DFT results

Crystal	Space group	Theory	Result
Rb2MgZnF6	Fm-3m, No. 225	DFT-r2SCAN	hole self-trapping energy 1.64 eV; depth of the self-trapped hole's level 3.57 eV
Na2HfO3	C2/m, No. 12	DFT-r2SCAN	shear modulus 62 GPa; Young's modulus 153 GPa
Sc2BiTe	Pbcm, No. 57	DFT-PBEsol	energy of formation -1.0 eV per atom
CdIn4Sb4S	Imm2, No. 44	r²SCAN+rVV10	energy of formation -0.3 eV per atom